hexagonal YFeSc2O6 (space group P63/mmc, hexagonal) by r²SCAN+U → largest atomic moment 4.01 μB, magnetisation 0.00 T, lead of parallel spins over the best other order -7 meV per magnetic atom
tetragonal In3N (space group P-4m2, tetragonal) by r²SCAN → volume 21 Å³/atom
Sr2MoO5 (space group P212121) by r²SCAN → volume 15 Å³/atom
monoclinic Ag2RhHfO5 (space group C2/m, monoclinic) by r²SCAN → largest atomic moment 0.47 μB, magnetisation 0.00 T, lead of parallel spins over the best other order -1 meV per magnetic atom